Simulation summary

Task: estimate the r²SCAN result for ScRbK2I6 [R3] (using the K2RbYI6 cell parameters).
Answer: frequency of the lowest Γ-point optical mode (negative values denote imaginary frequencies) 28.20 1/cm

Q: What does LDA give for Na2CuAsS4 [I-42m]?
A: The frequency of the lowest Γ-point optical mode (negative values denote imaginary frequencies) is 67.57 1/cm.

Task: estimate the rVV10 result for rucklidgeite (Bi2PbTe4) [R-3m].
Answer: frequency of the lowest Γ-point optical mode (negative values denote imaginary frequencies) 28.78 1/cm

Q: What does r²SCAN give for NaMnCl3 [R-3] (+1.5% biaxial strain in the (11-20) plane)?
A: The frequency of the lowest Γ-point optical mode (negative values denote imaginary frequencies) is 86.51 1/cm.

Q: What does GGA-PBEsol give for Al2InSc2N5 [R-3m] (under an applied pressure of 12 GPa)?
A: The frequency of the lowest Γ-point optical mode (negative values denote imaginary frequencies) is 109.5 1/cm, the mean κ_lat (T = 300 K) is 19.95 W m⁻¹ K⁻¹, the basal-plane (⊥ c) lattice thermal conductivity at T = 300 K is 23.32 W m⁻¹ K⁻¹, the phonon thermal conductivity along the c-axis at 300 K is 13.22 W m⁻¹ K⁻¹ and the lattice thermal conductivity (κ_xx + κ_yy + κ_zz)/3 at 300 K with one isotope per element is 19.97 W m⁻¹ K⁻¹.

Q: What does HISS give for Zr3Ag [I4/mmm] (using the MgZr3 cell parameters)?
A: The frequency of the lowest Γ-point optical mode (negative values denote imaginary frequencies) is 67.28 1/cm.

Q: What does PET-OMat-S (machine-learned potential) give for Ga2InBSb3P [Cm] ((010) biaxial strain, ε = -1%)?
A: The frequency of the lowest Γ-point optical mode (negative values denote imaginary frequencies) is 25.63 1/cm.

Q: What does HSE12s give for Nb2HfN [P4/nmm]?
A: The frequency of the lowest Γ-point optical mode (negative values denote imaginary frequencies) is 75.71 1/cm.

Q: What does r²SCAN give for BePbS2 [Pmc21]?
A: The frequency of the lowest Γ-point optical mode (negative values denote imaginary frequencies) is 40.23 1/cm.

Q: What does vdW-DF2 give for NiAs-type titanium monosulfide (under uniaxial strain of -3.6% in the [1-100] direction, other dimensions fixed)?
A: The frequency of the lowest Γ-point optical mode (negative values denote imaginary frequencies) is 214.2 1/cm.

Task: estimate the HSE06 result for InAuTe4 [C2/m] ((001) biaxial strain, ε = -3%).
Answer: frequency of the lowest Γ-point optical mode (negative values denote imaginary frequencies) 39.01 1/cm

Task: estimate the LDA result for Sn2TiSe6 [C2/m].
Answer: frequency of the lowest Γ-point optical mode (negative values denote imaginary frequencies) -53.39 1/cm